| crystal | case | theory | remark | result |
|---|---|---|---|---|
| gas-phase reaction VO(OiPr)3 + H2O → VO(OH)(OiPr)2 + iPrOH | - | transition-state theory on PBE0-D3(BJ) | not checked against measurements; the barrier from the reactants' complex may be much higher | log10(k′/s⁻¹), with k′ the pseudo-first-order rate constant at 100 Pa co-reactant and 200 °C -2.5; log10(k′/s⁻¹), with k′ the pseudo-first-order rate constant at 100 Pa co-reactant and 300 °C -1.6; log10(k′/s⁻¹), with k′ the pseudo-first-order rate constant at 100 Pa co-reactant and 400 °C -0.9 |
| gas-phase reaction Nb(OMe)5 + H2O → Nb(OH)(OMe)4 + MeOH | - | transition-state theory on ωB97M(2)//PBE0-D3(BJ) | not checked against measurements; the saddle lies below the separated products; the reactants first form a complex; the barrier from the reactants' complex may be much higher | log10(k′/s⁻¹), with k′ the pseudo-first-order rate constant at 100 Pa co-reactant and 200 °C 3.2; log10(k′/s⁻¹), with k′ the pseudo-first-order rate constant at 100 Pa co-reactant and 300 °C 2.9; log10(k′/s⁻¹), with k′ the pseudo-first-order rate constant at 100 Pa co-reactant and 400 °C 2.7 |
| gas-phase reaction MoOCl4 + HF → MoOFCl3 + HCl | - | transition-state theory on ωB97M(2)//PBE0-D3(BJ) | not checked against measurements; the barrier from the reactants' complex may be much higher | log10(k′/s⁻¹), with k′ the pseudo-first-order rate constant at 100 Pa co-reactant and 200 °C 0.1; log10(k′/s⁻¹), with k′ the pseudo-first-order rate constant at 100 Pa co-reactant and 300 °C 0.6; log10(k′/s⁻¹), with k′ the pseudo-first-order rate constant at 100 Pa co-reactant and 400 °C 1.0 |
| gas-phase reaction GeI4 + H2S → GeI3(SH) + HI | - | transition-state theory on CCSD(T)//PBE0-D3(BJ) | not checked against measurements; the barrier from the reactants' complex may be much higher | log10(k′/s⁻¹), with k′ the pseudo-first-order rate constant at 100 Pa co-reactant and 200 °C -12.4; log10(k′/s⁻¹), with k′ the pseudo-first-order rate constant at 100 Pa co-reactant and 300 °C -9.6; log10(k′/s⁻¹), with k′ the pseudo-first-order rate constant at 100 Pa co-reactant and 400 °C -7.7 |
| the gas-phase reaction MgMe2 + NH3 → MgMe(NH2) + CH4 | - | transition-state theory on r2SCAN-D4//PBE0-D3(BJ) | not checked against measurements; the barrier from the reactants' complex may be much higher | log10(k′/s⁻¹), with k′ the pseudo-first-order rate constant at 100 Pa co-reactant and 200 °C 3.9; log10(k′/s⁻¹), with k′ the pseudo-first-order rate constant at 100 Pa co-reactant and 300 °C 3.8; log10(k′/s⁻¹), with k′ the pseudo-first-order rate constant at 100 Pa co-reactant and 400 °C 3.8 |
| gas-phase reaction InH3 + NH3 → InH2(NH2) + H2 | - | transition-state theory on CCSD(T)//PBE0-D3(BJ) | not checked against measurements; the barrier from the reactants' complex may be much higher | log10(k′/s⁻¹), with k′ the pseudo-first-order rate constant at 100 Pa co-reactant and 200 °C -5.1; log10(k′/s⁻¹), with k′ the pseudo-first-order rate constant at 100 Pa co-reactant and 300 °C -3.6; log10(k′/s⁻¹), with k′ the pseudo-first-order rate constant at 100 Pa co-reactant and 400 °C -2.5 |
| the gas-phase reaction GaF3 + H2O → GaF2(OH) + HF | - | transition-state theory on ωB97M-V//PBE0-D3(BJ) | not checked against measurements; the saddle lies below the separated products; the reactants first form a complex; the barrier from the reactants' complex may be much higher | log10(k′/s⁻¹), with k′ the pseudo-first-order rate constant at 100 Pa co-reactant and 200 °C 5.7; log10(k′/s⁻¹), with k′ the pseudo-first-order rate constant at 100 Pa co-reactant and 300 °C 5.9; log10(k′/s⁻¹), with k′ the pseudo-first-order rate constant at 100 Pa co-reactant and 400 °C 5.5 |
| the gas-phase reaction CoCl2 + H2 → CoHCl + HCl | - | transition-state theory on ωB97M-V//PBE0-D3(BJ) | not checked against measurements; the saddle lies below the separated products; oxidative addition wasn't searched | log10(k′/s⁻¹), with k′ the pseudo-first-order rate constant at 100 Pa co-reactant and 200 °C -9.0; log10(k′/s⁻¹), with k′ the pseudo-first-order rate constant at 100 Pa co-reactant and 300 °C -6.5; log10(k′/s⁻¹), with k′ the pseudo-first-order rate constant at 100 Pa co-reactant and 400 °C -4.7 |
| gas-phase reaction Cu(thd)2 + H2 → CuH(thd) + Hthd | thd: 2,2,6,6-tetramethyl-3,5-heptanedionato | transition-state theory on ωB97M-V//PBE0-D3(BJ) | not checked against measurements; the saddle lies below the separated products; oxidative addition wasn't searched | log10(k′/s⁻¹), with k′ the pseudo-first-order rate constant at 100 Pa co-reactant and 200 °C -10.1; log10(k′/s⁻¹), with k′ the pseudo-first-order rate constant at 100 Pa co-reactant and 300 °C -7.6; log10(k′/s⁻¹), with k′ the pseudo-first-order rate constant at 100 Pa co-reactant and 400 °C -5.8 |
| gas-phase reaction WCl4 + SiH4 → WHCl3 + SiH3Cl | - | transition-state theory on PBE0-D3(BJ) | not checked against measurements; oxidative addition wasn't searched | log10(k′/s⁻¹), with k′ the pseudo-first-order rate constant at 100 Pa co-reactant and 200 °C -4.1; log10(k′/s⁻¹), with k′ the pseudo-first-order rate constant at 100 Pa co-reactant and 300 °C -2.8; log10(k′/s⁻¹), with k′ the pseudo-first-order rate constant at 100 Pa co-reactant and 400 °C -1.8 |
| gas-phase reaction Rh(iPr-amd)(C2H4)2 + NH3 → Rh(NH2)(C2H4)2 + HiPr-amd | iPr-amd: N,N'-diisopropylacetamidinato | transition-state theory on ωB97M(2)//PBE0-D3(BJ) | not checked against measurements; the saddle lies below the separated products; the barrier from the reactants' complex may be much higher | log10(k′/s⁻¹), with k′ the pseudo-first-order rate constant at 100 Pa co-reactant and 200 °C -5.2; log10(k′/s⁻¹), with k′ the pseudo-first-order rate constant at 100 Pa co-reactant and 300 °C -2.6; log10(k′/s⁻¹), with k′ the pseudo-first-order rate constant at 100 Pa co-reactant and 400 °C -0.7 |
| gas-phase reaction Sn(NEtMe)4 + NH3 → Sn(NH2)(NEtMe)3 + HNEtMe | - | transition-state theory on ωB97M(2)//PBE0-D3(BJ) | not checked against measurements; the barrier from the reactants' complex may be much higher | log10(k′/s⁻¹), with k′ the pseudo-first-order rate constant at 100 Pa co-reactant and 200 °C -3.2; log10(k′/s⁻¹), with k′ the pseudo-first-order rate constant at 100 Pa co-reactant and 300 °C -2.3; log10(k′/s⁻¹), with k′ the pseudo-first-order rate constant at 100 Pa co-reactant and 400 °C -1.7 |
| gas-phase reaction MoCpH(CO)3 + H2 → MoH2(CO)3 + CpH | - | transition-state theory on CCSD(T)//PBE0-D3(BJ) | not checked against measurements; the saddle lies below the separated products; oxidative addition wasn't searched | log10(k′/s⁻¹), with k′ the pseudo-first-order rate constant at 100 Pa co-reactant and 200 °C -26.6; log10(k′/s⁻¹), with k′ the pseudo-first-order rate constant at 100 Pa co-reactant and 300 °C -20.3; log10(k′/s⁻¹), with k′ the pseudo-first-order rate constant at 100 Pa co-reactant and 400 °C -16.4 |
| gas-phase reaction AlH3(NMe3) + H2O → AlH2(OH)(NMe3) + H2 | - | transition-state theory on CCSD(T)//PBE0-D3(BJ) | not checked against measurements; the barrier from the reactants' complex may be much higher | log10(k′/s⁻¹), with k′ the pseudo-first-order rate constant at 100 Pa co-reactant and 200 °C -1.3; log10(k′/s⁻¹), with k′ the pseudo-first-order rate constant at 100 Pa co-reactant and 300 °C -0.5; log10(k′/s⁻¹), with k′ the pseudo-first-order rate constant at 100 Pa co-reactant and 400 °C 0.0 |
| the gas-phase reaction Ir(allyl)(chd) + NH3 → Ir(NH2)(chd) + propene | chd: 1,3-cyclohexadiene | transition-state theory on ωB97M(2)//PBE0-D3(BJ) | not checked against measurements; the barrier from the reactants' complex may be much higher | log10(k′/s⁻¹), with k′ the pseudo-first-order rate constant at 100 Pa co-reactant and 200 °C -5.9; log10(k′/s⁻¹), with k′ the pseudo-first-order rate constant at 100 Pa co-reactant and 300 °C -4.5; log10(k′/s⁻¹), with k′ the pseudo-first-order rate constant at 100 Pa co-reactant and 400 °C -3.5 |
| gas-phase reaction Sb(NMe2)3 + HF → SbF(NMe2)2 + HNMe2 | - | transition-state theory on r2SCAN-D4//PBE0-D3(BJ) | not checked against measurements; the reactants first form a complex; the barrier from the reactants' complex may be much higher; at the collision or kT/h limit | log10(k′/s⁻¹), with k′ the pseudo-first-order rate constant at 100 Pa co-reactant and 200 °C 6.9; log10(k′/s⁻¹), with k′ the pseudo-first-order rate constant at 100 Pa co-reactant and 300 °C 6.9 |
| the gas-phase reaction V(NMe2)4 + HF → VF(NMe2)3 + HNMe2 | - | transition-state theory on r2SCAN-D4//PBE0-D3(BJ) | not checked against measurements; the reactants first form a complex; the barrier from the reactants' complex may be much higher; at the collision or kT/h limit | log10(k′/s⁻¹), with k′ the pseudo-first-order rate constant at 100 Pa co-reactant and 200 °C 6.9 |
| gas-phase reaction V(NEt2)4 + H2O → V(NEt2)3(OH) + HNEt2 | - | transition-state theory on ωB97M-V//PBE0-D3(BJ) | not checked against measurements; the barrier from the reactants' complex may be much higher | log10(k′/s⁻¹), with k′ the pseudo-first-order rate constant at 100 Pa co-reactant and 200 °C -2.2; log10(k′/s⁻¹), with k′ the pseudo-first-order rate constant at 100 Pa co-reactant and 300 °C -1.5; log10(k′/s⁻¹), with k′ the pseudo-first-order rate constant at 100 Pa co-reactant and 400 °C -1.0 |
| gas-phase reaction Si2Cl6 + HF → Si(SiCl3)FCl2 + HCl | - | transition-state theory on PBE0-D3(BJ) | not checked against measurements; the barrier from the reactants' complex may be much higher | log10(k′/s⁻¹), with k′ the pseudo-first-order rate constant at 100 Pa co-reactant and 200 °C -7.5; log10(k′/s⁻¹), with k′ the pseudo-first-order rate constant at 100 Pa co-reactant and 300 °C -5.6; log10(k′/s⁻¹), with k′ the pseudo-first-order rate constant at 100 Pa co-reactant and 400 °C -4.3 |
| gas-phase reaction SiH3Cl + HF → SiH3F + HCl | - | transition-state theory on ωB97M-V//PBE0-D3(BJ) | not checked against measurements; the barrier from the reactants' complex may be much higher | log10(k′/s⁻¹), with k′ the pseudo-first-order rate constant at 100 Pa co-reactant and 200 °C -7.8; log10(k′/s⁻¹), with k′ the pseudo-first-order rate constant at 100 Pa co-reactant and 300 °C -5.8; log10(k′/s⁻¹), with k′ the pseudo-first-order rate constant at 100 Pa co-reactant and 400 °C -4.4 |
| gas-phase reaction Ru(EtCp)(dmpd) + HF → Ru(dmpd)F + EtCpH | dmpd: 2,4-dimethylpentadienyl | transition-state theory on r2SCAN-D4//PBE0-D3(BJ) | not checked against measurements; the saddle lies below the separated products; the barrier from the reactants' complex may be much higher | log10(k′/s⁻¹), with k′ the pseudo-first-order rate constant at 100 Pa co-reactant and 200 °C -10.3; log10(k′/s⁻¹), with k′ the pseudo-first-order rate constant at 100 Pa co-reactant and 300 °C -6.8; log10(k′/s⁻¹), with k′ the pseudo-first-order rate constant at 100 Pa co-reactant and 400 °C -5.1 |
| gas-phase reaction SiMe3(NEt2) + H2O → SiMe3(OH) + HNEt2 | - | transition-state theory on CCSD(T)//PBE0-D3(BJ) | not checked against measurements; the barrier from the reactants' complex may be much higher | log10(k′/s⁻¹), with k′ the pseudo-first-order rate constant at 100 Pa co-reactant and 200 °C -8.3; log10(k′/s⁻¹), with k′ the pseudo-first-order rate constant at 100 Pa co-reactant and 300 °C -6.5; log10(k′/s⁻¹), with k′ the pseudo-first-order rate constant at 100 Pa co-reactant and 400 °C -5.3 |
| gas-phase reaction SiMe3(NHSiMe3) + NH3 → SiMe2(NH2)(NHSiMe3) + CH4 | - | transition-state theory on ωB97M-V//PBE0-D3(BJ) | not checked against measurements; the barrier from the reactants' complex may be much higher | log10(k′/s⁻¹), with k′ the pseudo-first-order rate constant at 100 Pa co-reactant and 200 °C -20.6; log10(k′/s⁻¹), with k′ the pseudo-first-order rate constant at 100 Pa co-reactant and 300 °C -16.6; log10(k′/s⁻¹), with k′ the pseudo-first-order rate constant at 100 Pa co-reactant and 400 °C -13.8 |
| gas-phase reaction SbEt3 + HF → SbEt2F + C2H6 | - | transition-state theory on ωB97M(2)//PBE0-D3(BJ) | not checked against measurements; the barrier from the reactants' complex may be much higher | log10(k′/s⁻¹), with k′ the pseudo-first-order rate constant at 100 Pa co-reactant and 200 °C -11.9; log10(k′/s⁻¹), with k′ the pseudo-first-order rate constant at 100 Pa co-reactant and 300 °C -9.3; log10(k′/s⁻¹), with k′ the pseudo-first-order rate constant at 100 Pa co-reactant and 400 °C -7.4 |
| gas-phase reaction MoO2Br2 + NH3 → MoO2Br(NH2) + HBr | - | transition-state theory on CCSD(T)//PBE0-D3(BJ) | not checked against measurements; the barrier from the reactants' complex may be much higher | log10(k′/s⁻¹), with k′ the pseudo-first-order rate constant at 100 Pa co-reactant and 200 °C -6.0; log10(k′/s⁻¹), with k′ the pseudo-first-order rate constant at 100 Pa co-reactant and 300 °C -4.4; log10(k′/s⁻¹), with k′ the pseudo-first-order rate constant at 100 Pa co-reactant and 400 °C -3.3 |
| the gas-phase reaction P(NEtMe)3 + H2O → P(NEtMe)2(OH) + HNEtMe | - | transition-state theory on ωB97M(2)//PBE0-D3(BJ) | not checked against measurements; the barrier from the reactants' complex may be much higher | log10(k′/s⁻¹), with k′ the pseudo-first-order rate constant at 100 Pa co-reactant and 200 °C -13.1; log10(k′/s⁻¹), with k′ the pseudo-first-order rate constant at 100 Pa co-reactant and 300 °C -10.5; log10(k′/s⁻¹), with k′ the pseudo-first-order rate constant at 100 Pa co-reactant and 400 °C -8.7 |
| gas-phase reaction GaMe2Cl + HF → GaMeFCl + CH4 | - | transition-state theory on PBE0-D3(BJ) | not checked against measurements; the barrier from the reactants' complex may be much higher | log10(k′/s⁻¹), with k′ the pseudo-first-order rate constant at 100 Pa co-reactant and 200 °C -0.5; log10(k′/s⁻¹), with k′ the pseudo-first-order rate constant at 100 Pa co-reactant and 300 °C 0.1; log10(k′/s⁻¹), with k′ the pseudo-first-order rate constant at 100 Pa co-reactant and 400 °C 0.6 |
| gas-phase reaction WO2Cl2 + H2O → WO2Cl(OH) + HCl | - | transition-state theory on PBE0-D3(BJ) | not checked against measurements; the barrier from the reactants' complex may be much higher | log10(k′/s⁻¹), with k′ the pseudo-first-order rate constant at 100 Pa co-reactant and 200 °C -1.6; log10(k′/s⁻¹), with k′ the pseudo-first-order rate constant at 100 Pa co-reactant and 300 °C -0.8; log10(k′/s⁻¹), with k′ the pseudo-first-order rate constant at 100 Pa co-reactant and 400 °C -0.2 |
| gas-phase reaction TaMe5 + HF → TaMe4F + CH4 | - | transition-state theory on CCSD(T)//PBE0-D3(BJ) | not checked against measurements; the reactants first form a complex; the barrier from the reactants' complex may be much higher | log10(k′/s⁻¹), with k′ the pseudo-first-order rate constant at 100 Pa co-reactant and 200 °C 3.1; log10(k′/s⁻¹), with k′ the pseudo-first-order rate constant at 100 Pa co-reactant and 300 °C 3.0; log10(k′/s⁻¹), with k′ the pseudo-first-order rate constant at 100 Pa co-reactant and 400 °C 3.0 |
| gas-phase reaction SiHCl3 + NH3 → SiCl3(NH2) + H2 | - | transition-state theory on ωB97M-V//PBE0-D3(BJ) | not checked against measurements; the barrier from the reactants' complex may be much higher | log10(k′/s⁻¹), with k′ the pseudo-first-order rate constant at 100 Pa co-reactant and 200 °C -14.6; log10(k′/s⁻¹), with k′ the pseudo-first-order rate constant at 100 Pa co-reactant and 300 °C -11.6; log10(k′/s⁻¹), with k′ the pseudo-first-order rate constant at 100 Pa co-reactant and 400 °C -9.4 |
| gas-phase reaction SiH3(NSi2H6) + H2O → SiH3(OH) + disilazane | NSi2H6: disilylamido | transition-state theory on CCSD(T)//PBE0-D3(BJ) | not checked against measurements; the barrier from the reactants' complex may be much higher | log10(k′/s⁻¹), with k′ the pseudo-first-order rate constant at 100 Pa co-reactant and 200 °C -10.4; log10(k′/s⁻¹), with k′ the pseudo-first-order rate constant at 100 Pa co-reactant and 300 °C -8.1; log10(k′/s⁻¹), with k′ the pseudo-first-order rate constant at 100 Pa co-reactant and 400 °C -6.5 |
| the gas-phase reaction MgCp2 + H2O → MgCp(OH) + CpH | - | transition-state theory on PBE0-D3(BJ) | not checked against measurements; the saddle lies below the separated products; the barrier from the reactants' complex may be much higher | log10(k′/s⁻¹), with k′ the pseudo-first-order rate constant at 100 Pa co-reactant and 200 °C 1.1; log10(k′/s⁻¹), with k′ the pseudo-first-order rate constant at 100 Pa co-reactant and 300 °C 1.5; log10(k′/s⁻¹), with k′ the pseudo-first-order rate constant at 100 Pa co-reactant and 400 °C 1.8 |